With RPBE on r²SCAN geometries, we obtain for Ga migration by the vacancy mechanism in NiSi2 in Fm-3m (on Si's site, paired with a vacancy of Si) (remark: not checked against measurements; an upper bound; activation energies built on it missed their lab check) an Em (3D) of 1.19 eV and an E_saddle,max (solute hops) − E_min (solute–vacancy pair) of 0.60 eV.

Calculations on diffusion of the pair of substitutional Cu and a vacancy on Si sites in bulk C11b MoSi2 with DFT (PBEsol) (remark: not checked against measurements) yield a barrier to migration of 0.52 eV.

With RPBE, we obtain for diffusion of the pair of substitutional Mn and a vacancy on Ti sites along the (131) twin boundary in C54 TiSi2 (with a the shortest axis and c the longest) (remark: not checked against measurements; a lower path may exist) a migration barrier along [10-1] of 3.68 eV, a migration energy barrier for the in-plane direction perpendicular to [10-1] of 4.21 eV, a minimum migration barrier over directions, relative to the bulk value of -0.13 eV and a migration barrier in the easiest direction minus the bulk's, plus the segregation energy of -1.31 eV.

Calculations on Ta hopping between interstitial positions in cubic trimolybdenum silicide (Mo3Si) in Pm-3n, No. 223 with optB86b-vdW on r²SCAN geometries (remark: not checked against measurements) yield an Em (3D) of 1.97 eV, a formation energy of the highest transition state for Ta migration, referenced to bulk Ta of 8.84 eV, a relative energy of the true interstitial configuration, referenced to the most stable configuration with the atom on a host site of 1.48 eV and a direct interstitial hopping barrier (no intermediate substitutional configuration) of 0.96 eV.

Calculations on La diffusion by exchange with a vacancy in tetragonal niobium trialuminide (NbAl3) in I4/mmm, No. 139 (on Al's site, paired with a vacancy of Al) with optB86b-vdW on r²SCAN geometries (remark: not checked against measurements; activation energies built on it missed their lab check) yield a barrier to migration parallel to the (001) plane of 2.53 eV, an upper bound on the 3D migration barrier of 2.95 eV and an E_saddle,max (solute hops) − E_min (solute–vacancy pair) of 2.53 eV.

With RPBE on r²SCAN geometries, we obtain for vanadium diffusion by exchange with a vacancy in orthorhombic molybdenum mononitride (MoN) in Pnma, No. 62 (on Mo's site, paired with a vacancy of Mo, axes b < c < a) (remark: not checked against measurements; the perfect host can distort, which makes this less sure; activation energies built on it missed their lab check) a migration energy along [010] of 2.24 eV, an upper-bound migration barrier for diffusion in the (100) plane of 2.41 eV, an upper bound on the 3D migration barrier of 2.84 eV and an E_saddle,max (solute hops) − E_min (solute–vacancy pair) of 2.11 eV.

Calculations on diffusion of the pair of substitutional Sn and a vacancy on Al sites along the Σ5 (310)[001] symmetric tilt grain boundary in θ-CuAl2 with r2SCAN meta-GGA (remark: not checked against measurements) yield a migration barrier along [001] of 1.29 eV, a migration barrier along [1-30] of 1.93 eV, a minimum migration barrier over directions, relative to the bulk value of 0.49 eV and a migration barrier in the easiest direction minus the bulk's, plus the segregation energy of -0.59 eV.

Calculations on Ni migration by the vacancy mechanism in RhSi in Pnma (on Rh's site, paired with a vacancy of Rh, axes b < a < c) with r2SCAN meta-GGA (remark: not checked against measurements; activation energies built on it missed their lab check) yield a migration energy along [010] of 2.78 eV, an upper-bound migration barrier for diffusion in the (001) plane of 3.22 eV, an upper bound on the 3D migration barrier of 3.35 eV and an E_saddle,max (solute hops) − E_min (solute–vacancy pair) of 2.78 eV.

Calculations on Na diffusion by exchange with a vacancy in hexagonal hafnium diboride (HfB2) in P6/mmm, No. 191 (on Hf's site, paired with a vacancy of Hf) with PBEsol on r²SCAN geometries (remark: not checked against measurements; activation energies built on it missed their lab check) yield a barrier to migration parallel to the (001) plane of 5.55 eV, an upper bound on the 3D migration barrier of 9.10 eV and an E_saddle,max (solute hops) − E_min (solute–vacancy pair) of 2.28 eV.

Calculations on diffusion of the pair of substitutional Cl and a vacancy on Si sites in bulk tetragonal WSi2 with RPBE (remark: the same calculation in r2SCAN missed its lab check) yield a barrier to migration of 1.36 eV.

Calculations on Ir migration by the interstitial mechanism in MoC in P-6m2 with optB86b-vdW on r²SCAN geometries (remark: not checked against measurements) yield a barrier to migration parallel to the (001) plane of 1.10 eV, an upper bound on the 3D migration barrier of 3.13 eV, a formation energy of the highest transition state for Ir migration, referenced to bulk Ir of 10.60 eV, a relative energy of the true interstitial configuration, referenced to the most stable configuration with the atom on a host site of 0.46 eV and a direct interstitial hopping barrier (no intermediate substitutional configuration) of 4.50 eV.

With optB86b-vdW on r²SCAN geometries, we obtain for In diffusion by exchange with a vacancy in hexagonal osmium (Os) in P63/mmc, No. 194 (on Os's site, paired with a vacancy of Os) (remark: not checked against measurements) a barrier to migration parallel to the (001) plane of 3.20 eV, an upper bound on the 3D migration barrier of 3.34 eV, an E_saddle,max (solute hops) − E_min (solute–vacancy pair) of 1.10 eV and a solute–vacancy binding energy (positive = attractive) of 0.75 eV.